DFT results

Formula; System; Theory; Remark; Result
gas-phase dissociative ionization e⁻ + Zr(CF3)(OMe)3 → Zr(OMe)3 + CF3⁺ + 2 e⁻; -; PBE0-D3(BJ)//ωB97X-D3(BJ); not checked against measurements; thermochemical threshold energy at 0 K 12.16 eV
clean (001)-oriented C54 TiSi2 surface; C atom (bonded to O and Co, and to Si and Ti of the surface) of intact adsorbed CoCp(CO)2, coverage 0.64 per nm²; RPBE ΔSCF on r²SCAN+rVV10 geometries; "not checked against measurements; the thin slab distorts; the surface is metastable, as it has a lower form; at best metastable, as a reacted form is lower; a bond of the surface opens"; core-level C 1s binding-energy shift (relative to C bonded to O and Co in gaseous CoCp(CO)2, after adding the adsorbate-free surface's work function) -3.78 eV